First-principles data

crystal & system & method & remark & result \\
\hline
gas-phase reaction Ru(acac)3 → Ru(acac)2 + acac & acac: acetylacetonato & ωB97M-V//PBE0-D3(BJ) & not checked against measurements & BDE at 298 K 312.2 kJ/mol; G(products) − G(reactants) at 298 K and 1 bar 246 kJ/mol; G(products) − G(reactants) at 500 K and 1 bar 198 kJ/mol; G(products) − G(reactants) at 700 K and 1 bar 151 kJ/mol \\
amorphous multicomponent oxide with In, Ga and Zn cations in a mole ratio of 4:2:3 & O atom (bonded to 2 In and 1 Ga; 2.57 Å from the defect) at interstitial H (charge -1; as H on metal; nearest metals In at 1.8 Å, Zn at 1.8 Å, Ga at 2.8 Å, In at 2.9 Å and Zn at 3.0 Å) & HSE06 on r²SCAN geometries & such values missed their lab check; a learned potential made the glass; usually not the lowest form at this charge & ¹⁷O quadrupole coupling C_Q (eQV_zz/h) 5.22 MHz \\